First-principles data

Crystal	Space group	Case	Method	Remark	Result
tantalum mononitride	P-62m	Cr impurity, chemical-potential range limited by precipitation of the pure elements or by vacancies forming spontaneously, without other compounds as competing phases	DFT-r2SCAN	this method missed its lab check; may not be converged with the cell's size; this route is in doubt	Ta-rich equilibrium activation enthalpy of diffusion via V_Ta, with its most stable site as the zero of energy 6.86 eV; activation energy for Ta-vacancy-mediated diffusion at equilibrium under N-rich conditions, referenced to the most stable site 4.16 eV
tantalum hemicarbide	P-3m1	Bi impurity, chemical-potential range limited by precipitation of the pure elements or by vacancies forming spontaneously, without other compounds as competing phases	DFT-r2SCAN	this method missed its lab check	Ta-rich equilibrium activation enthalpy of diffusion via V_Ta, with its most stable site as the zero of energy 8.20 eV; activation energy for Ta-vacancy-mediated diffusion at equilibrium under C-rich conditions, referenced to the most stable site 7.10 eV